Calculated properties

| Crystal | Space group | Functional | Result |
|---|---|---|---|
| V₁₂Ca₃SrO₃₂ | No. 12 | HSE06 | computed energy band gap 2.43 eV |
| NiSc₂Si₃ | No. 38 | r²SCAN | V/N 15.5 A^3/atom |
| CuHg2BS4 | I-4 | the study of doping limits (r2SCAN, against HSE06's band edges) | n-type Fermi-level limit below EC 0.46 eV; p-type Fermi-level pinning energy above the valence-band maximum 0.12 eV; lower of the two doping limits, each measured into the gap from its band edge 0.12 eV |
| BiSn₂In (001) | No. 59 | r2SCAN+rVV10 | work function Φ 4.08 eV |